Calculated properties

compound, symmetry, functional, result
rubidium potassium calcium chloride (Rb2KCaCl5), Immm, r²SCAN+rVV10, E_f -2.42 eV per atom
La2Co2Sn2C, C2/m, r2SCAN, n(Sn 5s) per atom summed over filled states 1.4; Sn 5s-band center vs. EF (occupied states) -7.56 eV; n(Sn 5p) per atom summed over filled states 2.8; Sn 5p-band center vs. EF (occupied states) -2.47 eV; n(C 2p) per atom summed over filled states 3.1; C 2p-band center vs. EF (occupied states) -3.98 eV
MgMn6Si6, P6/mmm, r2SCAN, magnetic moment 0.00 μB/atom
Ta-Mn compound Ta3Mn, P4/mmm, r2SCAN, V/N 16.1 Å^3/atom
PaRu2Au, P4/mmm, r2SCAN, saturation magnetic polarisation Js 0.087 T; Fermi-level spin polarization 19 %
ordered Nb7W0.5Mo0.5, Cmmm, r2SCAN, Vzz at the W nucleus 2.41 ×10²¹ V/m²; EFG asymmetry (W) 0.02; Vzz at the Mo nucleus 1.62 ×10²¹ V/m²; EFG asymmetry (Mo) 0.07; size of the Mo NMR quadrupolar coupling CQ 0.864 MHz; position of the highest-frequency peak in the molybdenum NQR spectrum 0.259 MHz
rubidium strontium vanadium bromide (RbSrVBr6), P-31c, r²SCAN+U+rVV10, Curie point Tc 0.77 K; mean-field transition temperature TMF 1.0 K; ΘCW 1.0 K; magnon bandwidth 0.49 meV; spin-wave exchange stiffness D 2.3 meV Å²; exchange stiffness parameter 0.01 pJ/m
LaAu10Zn2, Fmmm, r2SCAN, E_f -0.33 eV per atom